Simulation summary

Formula & Space group & Case & Method & Result \\
\hline
Fe$_{2}$NbZr$_{2}$ & Immm, no. 71 & - & DFT-PBEsol & near-Fermi-level density of states (DOS, window half-width ≈ 0.2 eV) 0.989 states/eV per atom; G$_{Hill}$ 30.31 GPa; E$_{Hill}$ 85.77 GPa; ν (Hill average) 0.415; polycrystalline longitudinal sound velocity 5.168 km/s; transverse sound velocity v$_{t}$ of the polycrystalline aggregate 1.970 km/s \\
titanium(II) selenide & Pnma, no. 62 & -3.6% biaxial strain in (001), no Poisson relaxation & DFT-r2SCAN & near-Fermi-level density of states (DOS, window half-width ≈ 0.2 eV) 0.475 states/eV per atom; strain-induced change in total energy 41.91 meV/atom; half-trace of the in-plane stress tensor (compression negative) -11.09 GPa \\
YRhC & P42/mmc & - & DFT-HSE06 & near-Fermi-level density of states (DOS, window half-width ≈ 0.2 eV) 0.395 states/eV per atom \\
RhCo$_{7}$ & I4/mmm, no. 139 & - & DFT-r2SCAN & near-Fermi-level density of states (DOS, window half-width ≈ 0.2 eV) 0.909 states/eV per atom; DOS spin polarization near E$_{F}$ -69.97 %; largest on-site spin moment 2.014 Bohr magnetons \\
Al$_{4}$Co$_{3}$Rh & P4/mmm, no. 123 & - & revTPSS & near-Fermi-level density of states (DOS, window half-width ≈ 0.2 eV) 0.464 states/eV per atom \\
HfW2N & P4/nmm & on the lattice of HfTa2N & DFT-r2SCAN & near-Fermi-level density of states (DOS, window half-width ≈ 0.2 eV) 0.500 states/eV per atom; G$_{Hill}$ 108.3 GPa; E$_{Hill}$ 275.4 GPa; C11 358.4 GPa; C12 112.4 GPa; C13 125.2 GPa \\
Ni$_{4}$CoFe & C2/m, no. 12 & in the unit cell of FePdNi$_{4}$ & DFT-r2SCAN & near-Fermi-level density of states (DOS, window half-width ≈ 0.2 eV) 0.793 states/eV per atom; DOS spin polarization near E$_{F}$ -63.71 %; largest on-site spin moment 3.096 Bohr magnetons \\
CuNi$_{2}$Co$_{7}$ & P3m1, no. 156 & at 12 gigapascals & DFT-PBEsol & near-Fermi-level density of states (DOS, window half-width ≈ 0.2 eV) 0.845 states/eV per atom; DOS spin polarization near E$_{F}$ -61.78 %; largest on-site spin moment 1.549 Bohr magnetons \\
FeCaSrMgO$_{6}$ & F$\bar{4}$3m, no. 216 & - & OFR2 & near-Fermi-level density of states (DOS, window half-width ≈ 0.2 eV) 0.307 states/eV per atom; DOS spin polarization near E$_{F}$ -99.17 %; largest on-site spin moment 2.256 Bohr magnetons \\
AlZnCoRh & F$\bar{4}$3m, no. 216 & - & vdW-DF3-opt1 & near-Fermi-level density of states (DOS, window half-width ≈ 0.2 eV) 0.447 states/eV per atom; mean Fermi velocity ⟨v$_{F}$⟩ 4.851 10⁵ m/s; G$_{Hill}$ 92.44 GPa; E$_{Hill}$ 239.6 GPa; C11 283.4 GPa; C12 151.4 GPa \\
La3RuSn & Pm-3m & at 1 GPa & LDA (VWN) & near-Fermi-level density of states (DOS, window half-width ≈ 0.2 eV) 0.594 states/eV per atom \\
PdPtGeSi & Pm, no. 6 & +2% uniaxial deformation along [001] & AM05 & near-Fermi-level density of states (DOS, window half-width ≈ 0.2 eV) 0.277 states/eV per atom \\
Al$_{3}$Ta$_{2}$ & Cmcm, no. 63 & at 15 gigapascals & OFR2 & near-Fermi-level density of states (DOS, window half-width ≈ 0.2 eV) 0.544 states/eV per atom \\
Al$_{3}$Mo$_{2}$ & I4/mmm, no. 139 & +2.4% biaxial strain in (001), no Poisson relaxation & OFR2 & near-Fermi-level density of states (DOS, window half-width ≈ 0.2 eV) 0.504 states/eV per atom; strain-induced change in total energy 15.88 meV/atom; half-trace of the in-plane stress tensor (compression negative) 7.055 GPa \\
InPd$_{5}$Lu$_{4}$ & P4/mmm, no. 123 & in the unit cell of Sc$_{4}$Pd$_{5}$In & DFT-PBEsol & near-Fermi-level density of states (DOS, window half-width ≈ 0.2 eV) 0.537 states/eV per atom; G$_{Hill}$ 57.26 GPa; E$_{Hill}$ 154.7 GPa; C11 227.2 GPa; C12 142.1 GPa; C13 144.0 GPa \\
CdLiRb$_{2}$F$_{6}$ & Fm$\bar{3}$m, no. 225 & ε$_{biax}$ = +0.5% in the (001) plane & DFT-PBEsol & near-Fermi-level density of states (DOS, window half-width ≈ 0.2 eV) 0.743 states/eV per atom; strain-induced change in total energy 0.033 meV/atom; half-trace of the in-plane stress tensor (compression negative) 0.319 GPa \\